Calculated properties

With harmonic transition-state theory on r²SCAN+rVV10//rev-vdW-DF2, we obtain for the reaction Al(CH3)3Cl* → Al(CH3)2Cl* + CH3* on Al/Cu-terminated θ-CuAl2(101) (remark: the same calculation in rev-vdW-DF2 missed its lab check on barriers) a log10 of the forward rate constant in s⁻¹ (200 °C) of 10.7, a log10 of the forward rate constant in s⁻¹ (300 °C) of 11.1, a log10 of the forward rate constant in s⁻¹ (400 °C) of 11.3 and a log10 of the backward rate constant in s⁻¹ (300 °C, per site at unit coverages) of 2.7.